DFT results

formula; space group; system; method; surface energy [J m-2]
gadolinium orthoniobate (GdNbO4); C2/c, No. 15; (010) facet, 5.5 Å thick; PBEsol+SOC; 1.2
ordered Hf0.2Zr0.8C; I4/mmm, No. 139; (110) facet, 9.3 Å thick; r²SCAN; 1.8